With r2SCAN, we obtain for an O atom (neighbours Ga at 1.83 Å (which has 4 O), Ga at 1.85 Å (4 O), Zn at 2.14 Å (4 O); 3.19 Å from the defect) at an O vacancy (charge 0; the missing O was bonded to 1 In and 2 Zn; nearest metals Zn at 1.9 Å, Zn at 2.0 Å, Ga at 2.7 Å, In at 2.7 Å and Zn at 3.5 Å) in amorphous In-Ga-Zn oxide (In:Ga:Zn = 1:1:2) (remark: such values missed their lab check; a learned potential made the glass) a ¹⁷O quadrupolar coupling constant C_Q of 5.44 MHz and an EFG tensor asymmetry of 0.46.
With rev-vdW-DF2, we obtain for IrF on the Si-terminated IrSi(011) surface (axes b < a < c) with a precoverage of 10.2 F per nm² (lateral cell area: 1.57 nm²) (remark: the surface itself rearranges; the layer rearranges into a lower form than its reference; the search may have missed a lower arrangement of the layer; may include a further rebuilding of the surface) a net QTAIM charge on the adsorbate of -0.70 e, a work function change upon adsorption, ΔΦ of 0.24 eV and a highest harmonic vibrational frequency of the adsorbate of 611 1/cm.
With harmonic transition-state theory on optB88-vdW//rev-vdW-DF2, we obtain for the reaction Ni(CH2CHCH2)(Cp)* → Ni(Cp)* + CH2CHCH2* on Ni-terminated δ-Ni2Si(100) (axes b < a < c) precovered with 13.4 Si per nm² (lateral cell area: 1.05 nm²) (remark: the same calculation in rev-vdW-DF2 missed its lab check on clean surfaces' barriers; the surface itself rearranges; may be too fast, as any rise to the separated fragments isn't counted) a log10 of the forward rate constant in s⁻¹ at 200 °C of 12.3, a log10 of the forward rate constant in s⁻¹ at 300 °C of 12.5, a log10 of the forward rate constant in s⁻¹ at 400 °C of 12.7 and a log10 of the fraction of gas-phase collisions with the surface that lead to reaction at 300 °C of 0.0.
With HSE06, we obtain for an H interstitial near where Al2O3 meets the (0001) face of Al0.25Ga0.75N (0.9 Å from interface 2 toward the Al0.25Ga0.75N bulk, N-polar Al0.25Ga0.75N(000-1) in contact with Al2O3, +1 charge state bonded to 1 N, -1 charge state bonded to 2 Al) (remark: one site in one model; shallow levels aren't counted; its depth differs with its charge) an equilibrium trap charge state with the Fermi level at E_v of Al0.25Ga0.75N of 1 e and a stable charge state for the Fermi level at the Al0.25Ga0.75N conduction band minimum of -1 e.
With r2SCAN with semicore states, we obtain for an O atom (bonded to 1 In and 3 Zn at 1.97 to 2.15 Å) in amorphous In-Zn-O with In:Zn = 1:5 (non-defective cell, melt-quench realization 5) (remark: such values missed their lab check; a learned potential made the glass) a ¹⁷O quadrupolar coupling constant C_Q of -2.07 MHz.
With r2SCAN, we obtain for an As vacancy near the pseudomorphic In0.5Al0.5As/In0.5Ga0.5As(001) interface (2.2 Å from interface 1 on the In0.5Al0.5As side, at a site with 2 Al and 2 In nearest neighbours) (remark: one site in one model; includes a wider rearrangement of the stack; the same calculation in HSE06 missed its lab check) an effective correlation energy U (negative for negative-U behavior), charge state -1 of 0.54 eV.
Calculations on a Ga atom (with a share of the trapped electrons; neighbours O at 1.85, 1.91 and 1.92 Å; nearest metal Ga at 2.42 Å; 1.53 Å from the defect) at an O vacancy (charge 0; the missing O was bonded to 3 Ga; nearest metals Ga at 1.5 Å, Ga at 1.6 Å, Ga at 2.3 Å, In at 3.5 Å and Ga at 3.7 Å) in amorphous In-Ga-O with In:Ga = 1:5 with r2SCAN (remark: not checked against measurements; a learned potential made the glass; with the core hole its sign may differ) yield an initial-state Ga 1s core-level binding energy shift relative to the Ga average in the defect-free film of 0.23 eV and a defect-induced initial-state shift in the Ga 1s binding energy of the same atom of 0.18 eV.
Calculations on a recoiling B atom in boron nitride (hexagonal BN structure, bonded to 3 N, 192-atom cell at 0 K, at r2SCAN+rVV10's lattice, kicked about 3° off [-1010], 3° from pointing at a bonded neighbour, on a line that passes 0.1 Å from the N atom 1.4 Å ahead, one trajectory after a recoil of 39.1 eV) with r2SCAN (remark: not checked against measurements) yield a highest potential energy of any trajectory frame, referenced to the ideal crystal of 29.34 eV.